{"compound": "amorphous Si3N4 with 4.3 NH2 and 4.3 NH per nm²", "system": "3-hexyne adsorbed, 1.16 nm² cell", "method": "optB88-vdW//r²SCAN+rVV10", "remark": "not checked against measurements; one patch of a glass that a learned potential made; the slab has a lower form", "molecular adsorption energy (negative if bound) [eV]": -0.89}
{"compound": "the reaction Ru(PF3)4* → Ru(PF3)3* + PF3* on Ru/Si-terminated CsCl-type RuSi(110)", "method": "harmonic transition-state theory on r²SCAN+rVV10//rev-vdW-DF2", "remark": "the same calculation in rev-vdW-DF2 missed its lab check on barriers; the saddle has no imaginary mode on a rigid slab", "log10 of the forward rate constant in s⁻¹ (200 °C)": 12.3, "log10 of the forward rate constant in s⁻¹ (300 °C)": 12.3, "log10 of the forward rate constant in s⁻¹ (400 °C)": 12.3, "log10 of the backward rate constant in s⁻¹ (300 °C, per site at unit coverages)": -3.5}